First-principles data

compound  space group  method  ε2^inter(3 eV)  ε2^inter(5 eV)
cubic YMgPdGa  F-43m, no. 216  r2SCAN meta-GGA  13  7.8